First-principles data

Stillinger-Weber (force field) predicts that HgZn<sub>3</sub>STe<sub>3</sub> (Amm2) (remark: without LO-TO splitting) has an ω<sub>max</sub>(Γ) of 404 cm⁻¹.